First-principles data

We ran transition-state theory on optB88-vdW//r²SCAN+rVV10 on butanal adsorbed on clean W(110) (1.13 nm² cell) (remark: not checked against measurements) and found that its activation energy for molecular desorption from the Arrhenius equation at 250 °C is 2.25 eV, its log10 k_des (k_des in s⁻¹) for desorption of the intact molecule at 150 °C is -8.0, its log10 k_des (k_des in s⁻¹) for desorption of the intact molecule at 250 °C is -2.9, its log10 k_des (k_des in s⁻¹) for desorption of the intact molecule at 350 °C is 0.6 and its log10 k_des (k_des in s⁻¹) for desorption of the intact molecule at 450 °C is 3.1.